When gaseous ZrCl(NMe2) (name: chloro(dimethylamido)zirconium) is calculated with ωB97M-V//ωB97X-D3(BJ), the Zr 5s component of the MO hosting the attached electron after geometry relaxation of the anion is 62 %, the Zr 4d component of the MO hosting the attached electron after geometry relaxation of the anion is 29 %, the proportion of the additional electron's orbital in the relaxed negative ion not described by the free atoms' occupied shells is 7 % and the r_rms of the extra electron's orbital in the relaxed anion is 2.5 angstrom.

We ran HISS on the Ti_i defect in m-HfO2 (M_tot = 1 μ_B at q = -1, M_tot = 0 μ_B at q = -2) (remark: such values missed their lab check) and found that its optical ionization energy (vertical) for electron detrapping from charge -2 is 1.00 eV.

When OH adsorbed on the (110) facet of tetragonal-phase MoSi2 terminated by molybdenum and silicon is calculated with RPBE//rev-vdW-DF2 (remark: the same calculation in rev-vdW-DF2 missed its lab check), the ΔE_form (ref. H2O(g) and H2(g)) is -0.41 eV.

We ran r2SCAN+rVV10 on Mo(CO)6 adsorbed on bare Cu(111) (0.88 nm² cell) and found that its minimum interatomic distance between C of the adsorbed molecule and Cu of the substrate surface is 1.96 angstrom, its minimum interatomic distance between Mo of the adsorbed molecule and Cu of the substrate surface is 2.84 angstrom, its adsorption-induced elongation of the molecule's longest-stretched Mo-C bond is 9 % and its sum of the Bader net atomic charges over the adsorbed molecule is -0.49 e.